Calculated properties

| compound | symmetry | theory | remark | result | observed |
|---|---|---|---|---|---|
| Na2CoV2O7 | P-421m | r2SCAN+U | - | calculated direct band gap 2.74 eV | - |
| Sm2Ti2O7 | Fd-3m | hybrid DFT (HSE06) | 4f levels left out | calculated direct band gap 4.49 eV | band gap = 3.5 eV |
| Rb₂TiTeO₆ | #225 | hybrid DFT (HSE06) | - | calculated direct band gap 2.72 eV | - |
| MgCdSn₂P₄ | #82 | HSE06+D3 | - | calculated direct band gap 1.92 eV; D_calc 4.27 g/cm3; energy above the convex hull of competing phases 10 meV atom⁻¹ | - |
| Sr3(BO3)P | P63/mmc | hybrid DFT (HSE06) | - | calculated direct band gap 3.16 eV | - |
| Ag₂CdSiTe₄ | #121 | hybrid DFT (HSE06) | - | calculated direct band gap 1.07 eV | - |
| Sr₂Ga₂S₅ | #61 | hybrid DFT (HSE06) | - | calculated direct band gap 3.72 eV; calculated band gap in the presence of spin-orbit coupling 3.72 eV | - |
| Lu₂O₂(CN₂) | #164 | hybrid DFT (HSE06) | - | calculated direct band gap 5.16 eV; D_calc 7.57 g/cm3; energy above the convex hull of competing phases -36 meV atom⁻¹ | - |
| Ca₃SnSe₄ | #123 | hybrid DFT (HSE06) | - | calculated direct band gap 0.70 eV | - |
| Ba₅W₂N₇ | #2 | DFT (r2SCAN) | - | calculated direct band gap 1.20 eV | - |
| Cd2TeSe | R3m | hybrid DFT (HSE06) | - | calculated direct band gap 1.03 eV | - |
| Na4CdO3 | Cc | hybrid DFT (HSE06) | - | calculated direct band gap 2.36 eV | - |
| ordered Mg₀.₅Hg₀.₅S | #115 | hybrid DFT (HSE06) | - | calculated direct band gap 2.09 eV; D_calc 4.95 g/cm3; energy above the convex hull of competing phases 14 meV atom⁻¹ | - |
| PbHfS₃ | #62 | hybrid DFT (HSE06) | - | calculated direct band gap 2.17 eV | - |
| AgNbS2 | P63mc | r2SCAN+rVV10 | - | calculated direct band gap 0.80 eV | - |
| Er₂Te₄O₁₁ | #15 | hybrid DFT (HSE06) | 4f levels left out | calculated direct band gap 4.80 eV | - |